According to harmonic transition-state theory on r2SCAN+rVV10//rev-vdW-DF2, the decomposition Mo((CH3)3CN)2(N(CH3)2)2(a) → Mo((CH3)3CN)(N(CH3)2)2(a) + (CH3)3CN(a) on pre-covered Mo(321), 5.4 CH3 nm⁻² (lateral cell area: 1.67 nm²) (remark: the same calculation in rev-vdW-DF2 missed its lab check on clean surfaces' barriers; the barrier may be far too high, as the path may not begin at the reactant's lowest pose; the layer rearranges into a higher form than its reference, and a lower one may exist; the search may have missed a lower arrangement of the layer; no saddle was found on the path; may be too fast, as any rise to the separated fragments isn't counted) has a log10 of the reactive sticking probability at 300 °C, assuming no blocking by the layer of 0.0.

At the harmonic transition-state theory on RPBE//rev-vdW-DF2 level, the dissociation of adsorbed IrH(PF3)4 into adsorbed Ir(PF3)4 and H on N-precovered Ir(111) (3.7 N atoms per nm²) (lateral cell area: 1.61 nm²) (remark: the barrier may be too low, as DFT didn't follow the whole path; any barrier to entering the layer is left out) shows a log10 of the reactive sticking probability at 300 °C, assuming no blocking by the layer of -21.2.

According to harmonic transition-state theory on r2SCAN+rVV10//rev-vdW-DF2, the dissociation of adsorbed CH3CH2I into adsorbed CH2CH2I and H on F-precovered Rh(111) (9.9 F atoms per nm²) (lateral cell area: 1.01 nm²) (remark: the same calculation in rev-vdW-DF2 missed its lab check on clean surfaces' barriers; the barrier may be too high, as the path starts above the reactants' lowest state; any barrier to entering the layer is left out; the slab's lower magnetic state isn't used) has a log10 of the reactive sticking probability at 300 °C, assuming no blocking by the layer of 0.0.

At the harmonic transition-state theory on RPBE//rev-vdW-DF2 level, the reaction Ru(C2H5)Cp(CO)2* → Ru(C2H5)(CO)2* + (Cp)* on Ru(0001) precovered with 5.0 O per nm² (lateral cell area: 1.59 nm²) (remark: the barrier may be too high, as the path starts above the reactants' lowest state; DFT didn't follow the whole path; may be too fast, as any rise to the separated fragments isn't counted) shows a log10 of the reactive sticking probability at 300 °C, assuming no blocking by the layer of -19.5.